RPBE ΔSCF on r2SCAN+rVV10 geometries predicts that a surface Cu atom (bonded to 9 Cu, and to 2 C of the adsorbate; 0.2 Å above the adsorbate-free surface's top heavy atom) beside the adsorbed product of the step Et* → CH2=CH2* + H* (earlier: Et is adsorbed alone) on bare Cu(111) (coverage 1.14 per nm²) (remark: the product may have lower forms) has a Cu 2p3/2 core-level binding energy relative to EF (calibrated against one experimental peak) of 932.99 eV and a Cu 2p3/2 BE shift from the substrate signal of 0.18 eV. ωB97M-V//r2SCAN+rVV10 predicts that acetic acid adsorbed on α-quartz SiO2(10-10) with 7.6 vicinal silanols per nm² (adsorbed without dissociation, 0.76/nm²) (remark: the same calculation in r2SCAN+rVV10 missed its lab check) has an E_slab+ads − E_slab − E_ads,free of -0.75 eV. r2SCAN + Landauer transport gives the Cl-decorated (11-23)[1-100] symmetric tilt grain boundary in hcp Ru (Ru-site substitution, solute areal density 3.63 nm⁻²) (remark: this method missed its lab check on pure metals' clean boundaries; the solute changed the boundary's structure; may not be converged) a solute contribution to the specific grain boundary resistance of 0.151 fΩ m², a RA of 0.800 fΩ m², a 1 − T̄ (T̄ = mean electron transmission probability) of 58.2 % and a Landauer G/A of 0.7275 ×10¹⁵ S/m². PBEsol on rescaled r2SCAN geometries gives O at an interstitial site in TaB2 (P6/mmm, no. 191) (at 1 bar O2, assuming no compound formation) (remark: not checked against measurements; the real crystal is probably full of vacancies, unlike this ideal one) a log10 of the oxygen solubility (atoms per host atom) at 100 °C of -28.0, a log10 of the oxygen solubility (atoms per host atom) at 400 °C of -17.7 and a log10 of the oxygen solubility (atoms per host atom) at 800 °C of -12.9. r2SCAN on r2SCAN+rVV10 geometries predicts that a surface F atom (bonded to 2 Hf; 0.2 Å below the adsorbate-free surface's top heavy atom; one of 3 alike) beside intact adsorbed SiH(NMe2)3 on fluorinated monoclinic HfO2(-111), with 18.3 F per nm² (coverage 0.76 per nm²) (remark: the surface is metastable, as it has a lower form; a bond of the surface opens) has a ground-state partial charge on F from Bader analysis of -0.76 e, a Bader charge on core-ionised F, counting the hole's positive charge of -0.01 e and a max–min spread in initial-state F 1s chemical shifts among like atoms of 0.50 eV. r2SCAN+rVV10//rev-vdW-DF2 gives Si2H6* → 2 SiH3* over Si-precovered, Si-terminated Mo3Si(110) at an extra Si density of 8.9 nm⁻² (supercell area of 1.35 nm²) (remark: not checked against measurements) a reaction energy relative to isolated adsorbed species, without coadsorbate interactions of -1.44 eV. DFT (r2SCAN) predicts that a Pt atom occupying a C lattice site in V2AlC (P6_3/mmc, no. 194) (remark: not checked against measurements) has a Pt impurity formation energy, referenced to bulk Pt and diamond of 5.50 eV. PBE0-D3(BJ)/SMD//B3LYP-D4 gives aqueous-phase B–O bond breaking in the BF2-OSi(OH)3 borosilicate-glass cluster model by two molecules of HF (associative reaction path, 1 M etchant as a preformed complex, 3 added explicit waters) (remark: this method missed its lab check; the change with temperature is unreliable; rough, as its top isn't a saddle) a log₁₀(k_TST/s⁻¹) per bond (80 °C, [preassociated etchant] = 1 M) of 1.2. r2SCAN+rVV10 gives the reaction Ge-O + HBr → Ge-Br + H-O of one molecule with one Ge-O bond in non-crystalline GeO2 (for cleavage of one 1.74 Å bond selected for a low transition-state energy, where the attacked Ge has 4 O neighbors and the departing O has 2 Ge neighbors, with an Ge–O–Ge angle of 131°) (remark: this method missed its lab check on reaction energies; a learned potential made the glass; the attacked bond doesn't fully break) a G(products) − G(reactants) at 25 °C with each gas at 1 bar of 0.19 eV, a G(products) − G(reactants) at 400 °C with each gas at 1 bar of 0.76 eV and a G(products) − G(reactants) at 900 °C with each gas at 1 bar of 1.51 eV. r2SCAN+rVV10//rev-vdW-DF2 predicts that the reaction CuCl* → Cu* + Cl* on Al-terminated θ-CuAl2(001) precovered with 19.2 H per nm² (supercell area of 1.46 nm²) (remark: this method puts whole depositions too far uphill; the surface itself rearranges) has a reaction energy relative to isolated adsorbed species, without coadsorbate interactions of -0.29 eV. r2SCAN+rVV10 gives Si-doped layered hexagonal AlN with charge-compensating cation vacancies (Si on 6.25%, vacancies on 2.08% of cation sites), layers held flat (epitaxially strained to the (0001) plane of the wurtzite phase at +1% biaxial strain, single Al44Si3N48 SQS) an average volume per cation of 18.44 Å^3, a c/a of 1.395 and an in-plane film stress, averaged over the two in-plane directions (tensile > 0) of -24.9 GPa. LC-ωPBE-D3(BJ)/SMD//B3LYP-D4 predicts that the aqueous cleavage of the Si-O bond of Si(OH)2F-OH by F⁻ with NH4⁺ (associative reaction path, 1 M etchant as a preformed complex, 3 added explicit waters) (remark: this method missed its lab check) has a complexation free energy at 25 °C (reactant complex minus separated reactants) of 5.2 kJ mol⁻¹, an activation free energy from the separated reactants to the first transition state (Si–F bond formation) at 25 °C of 28.6 kJ mol⁻¹, a ΔG for forming the first intermediate, an adduct, from the separate reactants at 25 °C of 2.9 kJ mol⁻¹, a Gibbs energy of the third activated complex (breaking of the Si-O bond and transfer of H) minus that of the separated reactants at 25 °C of 56.3 kJ mol⁻¹ and a Gibbs free energy of the product complex relative to the separated reactants at 25 °C of 18.6 kJ mol⁻¹. PBEsol ΔSCF on r2SCAN+rVV10 geometries gives a Cl atom (in Cl2Ga; bonded to Ga) of the adsorbed product of the step O-H* + GaCl3 → O-GaCl2* + HCl on hydroxylated wz-ZnO(0001) (5.6 μ-OH nm⁻²) (adsorbed at a surface density of 0.92 × 10¹⁴ per cm²) (remark: its lab check passed, but had no case like this; the slab has an unscreened polarization field; the slab's own field lowers the top's lines by roughly 0.2 eV against the substrate's; the product may have lower forms) a Cl 2p3/2 core-level binding energy (CLBE, from the surface's pre-adsorption vacuum level, aligned to one measured peak) of 202.43 eV. HSE06 on r2SCAN geometries predicts that zinc on the gallium sublattice at the Ga-core 90° Shockley partial dislocation in GaSb (F-43m, no. 216) (Burgers vector 1/6⟨112⟩, line along ⟨110⟩, glide plane (111), core structure: glide set, with the double-period reconstruction, one defect per 17.3 Å of line) (remark: not checked against measurements; an electronic state is unsure) has a lowest-formation-energy charge state in the dislocation core, EF at midgap of -1 e and a stable q (bulk site, EF − EV = Eg/2) of -1 e. DFT (r2SCAN) predicts that a complex of a B vacancy and an O atom occupying a N lattice site in hexagonal BN (at the measured lattice, charge -1, C2v symmetry, atom: the defect's O, with 2 B as neighbours) has an angle between two O–B bonds at the central oxygen atom of 127 deg. r2SCAN molecular dynamics gives one impact of a neutral 25 eV Ar atom on Mo(110) with 0.5 ML O in threefold hollows, (2×1) (0° incidence, targeted 0.1 Å from the highest atom, which is O, passing 0.10 Å from O 1.1 Å over the top and 1.65 Å from Mo level with the top, 0 K slab, z positive into the surface from the host's highest atom) (remark: one trajectory, not a mean) a projectile KE after 1.2 fs of 25.02 eV, a projectile KE after 7.1 fs of 24.85 eV, a projectile KE after 13.1 fs of 23.21 eV, a projectile KE after 19.6 fs of 14.91 eV, a projectile KE after 24.6 fs of 6.77 eV and a projectile KE after 32.8 fs of 1.35 eV. r2SCAN+rVV10//rev-vdW-DF2 gives the dissociation of adsorbed Ni(CO)2 into adsorbed Ni(CO) and CO on the Al-terminated Ni2Al3(10-11) surface (remark: this method puts whole depositions too far uphill) a reaction energy relative to isolated adsorbed species, without coadsorbate interactions of 0.31 eV. optB88-vdW//rev-vdW-DF2 predicts that atomic H adsorbed on Si-terminated NiSi2(111) precovered with 1.7 PF3 per nm² (1.15 nm² cell) (remark: the same calculation in rev-vdW-DF2 missed its lab check on clean surfaces; an adsorbed state may be short-lived) has a H2(g)-referenced formation energy of -0.32 eV and a ΔE_ads relative to the clean surface (positive = weaker adsorption) of -0.02 eV. DFT (r2SCAN) gives vacancy-mediated Cr diffusion in IrSi (Pnma, no. 62) (Ir-site species + V_Ir pair, cell setting with b < a < c) a Bader charge on Cr at the saddle point of 0.76 e, a μ(Cr) at the transition state of 2.87 μB, a relaxation volume at the saddle point of 8.6 Å^3, a nearest chromium-silicon distance at the transition state of 2.29 Å and a nearest chromium-iridium distance at the transition state of 2.49 Å. LAK ΔSCF on r2SCAN geometries gives the metal atom (of those within 4 Å) whose 1s level changes most at interstitial H (charge +1) in reduced-density amorphous InGaZnO4 (ρ = 5.24 g cm⁻³) (remark: not checked against measurements; a learned potential made the glass; without the cell's charged background, about 0.2 eV higher per unit of positive charge; most sites include a lasting rearrangement of the glass) an average In 3d binding energy shift for 7 sites occupied by In, with respect to the In average in the defect-free film of 0.23 eV, an In 3d BE shift vs. the defect-free film's In mean (lowest of 7 In sites) of -0.09 eV and a maximum ΔEB(In 3d) over 7 In-occupied sites, referenced to the mean for In in the defect-free film of 0.67 eV. DFT (r2SCAN) predicts that an additional Br atom in a-Ru50Ta50 (in one cell, at the most stable site, with nearby atoms Ru 2.43, Ru 2.49, Ta 2.50, Ru 2.63, Ta 2.65, Ta 2.72, Ta 3.20 Å away) (remark: a most stable site has a host atom moved to another place, and a lower one may have been missed; a learned potential made the glass) has a Br vib. freq. (lowest of 3, fixed host) of 129 1/cm, a frozen-host Br vibrational frequency ν2 (second of three in ascending order) of 185 1/cm and a highest of the three Br vibrational frequencies with host atoms fixed of 252 1/cm. r2SCAN+rVV10 gives AlN(0001) (0.75 ML OH and 0.25 ML H2O filling the Al top sites) + 1.0 HCl adsorbed per nm² (1.00 nm² supercell) (remark: a rebuilt layer, which a real surface needn't reach; from a provisional projection; the polar slab has an unscreened field; the starting surface has a lower form) an ICOHP(H-N), mean for added H bonded to 1 N of -9.53 eV and an avg. H-N bond order from ICOBI, added H on 1 N of 0.86. optB88-vdW//rev-vdW-DF2 predicts that the TiSi2(111) surface reaction SiHCl3* → SiCl3* + H* (C54 structure, Si-terminated slab, 10.3 at./nm² of preadsorbed Cl) (supercell area of 1.36 nm²) (remark: the same calculation in rev-vdW-DF2 missed its lab check on clean surfaces' barriers; the surface itself rearranges; the layer rearranges into a lower form than its reference; the layer has a lower arrangement that the search missed; the barrier may be too high, as the path starts above the reactants' lowest state; counts from the reactant's rearranged layer; the top may be too high, as its layer is in a higher form than the reactant's; may include a further rebuilding of the surface; a lower path, on which other bonds change too, may exist) has a reaction barrier measured from the adsorbed reactant of 1.63 eV. hybrid DFT (HSE06) predicts that Mo at an interstitial site in inverse spinel Zn2SnO4 (P4_122, no. 91) (remark: the guest may have taken a host atom's site; this charge state isn't settled) has a shortest Mo–O bond length, q = +4 of 1.94 Å and a shortest Mo–O bond length, q = +3 of 2.06 Å. r2SCAN+rVV10//rev-vdW-DF2 predicts that the reaction SiH2I2* → SiH2I* + I* on Si-terminated MnP-type RhSi(011) (axes b < a < c) precovered with 4.4 CH2CHCH2 per nm² (supercell area of 1.58 nm²) (remark: not checked against measurements; the layer rearranges into a higher form than its reference, and a lower one may exist) has a reaction energy relative to isolated adsorbed species, without coadsorbate interactions of -0.58 eV. DFT (r2SCAN) gives an O atom (bonded to 2 Ga at 1.79 to 1.84 Å) in amorphous Ga2O3 (a-Ga2O3) (defect-free, melt-quenched sample 6) (remark: such values missed their lab check; a learned potential made the glass) a ¹⁷O quadrupolar coupling constant C_Q of -5.94 MHz and an asymmetry parameter of the nuclear quadrupole interaction of 0.83. rev-vdW-DF2//r2SCAN+rVV10 predicts that the ligand transfer F* + Ga(CH3)3 → CH3* + GaF(CH3)2, which hands CH3 to a top Hf atom (originally bonded to 6 F) on non-crystalline HfF4 (1.39 nm² supercell) (remark: r2SCAN+rVV10 missed its lab check on barriers; a higher saddle may lie on the way; a more strongly bound state lies off this path; one site of one small amorphous model) has a highest overall barrier between any state and a later state, with the desorption step counted of 1.59 eV. RPBE on rescaled r2SCAN geometries predicts that a free-standing (0001) slab, 1 nm thick, of Cu2Al3 (P-3m1, no. 164) (10-atomic-layer slab, Al-terminated on both sides, unrelaxed spacing of 0.95 Å to the subsurface Cu layer) has an electronic density of states at the Fermi energy, N(EF) of 0.526 states/(eV atom). HSE06 on r2SCAN geometries predicts that a Zn atom (bonded to 5 O at 2.02 to 2.37 Å) in amorphous oxide of In and Zn in the atomic ratio 2:1 (defect-free, melt-quenched sample 7) (remark: such values missed their lab check; a learned potential made the glass) has a ⁶⁷Zn quadrupole coupling C_Q (eQV_zz/h) of 14.2 MHz. r2SCAN+rVV10 predicts that the ligand transfer F* + Ga(CH3)3 → CH3* + GaF(CH3)2, which hands CH3 to a top Al atom (originally bonded to 6 F) on α-AlF3(01-12) at its sixfold site (1.92 nm² cell) has a new C–Al bond length in the product of 1.95 Å. a mean-field microkinetic model on rev-vdW-DF2 (worse than guessing on published processes) predicts that thermal atomic layer deposition of Ni on Ni(111) using Ni(tmeda)Cl2 followed by (CH3)2NNH2 (doses: 10 Pa for 2 s then 100 Pa for 10 s, with 5 s purges, tmeda: tetramethylethylenediamine) (remark: this model missed its lab check; the model has no sink for the precursor's carbon, so any that stays limits growth; no growth of Ni, with solid C favoured; that may be false, as this functional puts deposition too far uphill) has a net Ni deposition per ALD cycle at 100 °C of 0.00 atoms/nm² and a net Ni deposition per ALD cycle at 200 °C of 0.00 atoms/nm². HSE06-D3(BJ)//r2SCAN+rVV10 with a CCSD(T) cluster correction predicts that the etch step (*Si)SiHF2 + H(g) → *Si• + SiH2F2(g) (H• breaking the last Si-Si back bond) on Si(111), with one H on each top Si atom (1.15 nm² cell) (remark: this method missed its lab check on barriers; no saddle was found; semilocal DFT tends to lower or remove radicals' barriers) has a highest overall barrier between any state and a later state, with the desorption step counted of 0.22 eV.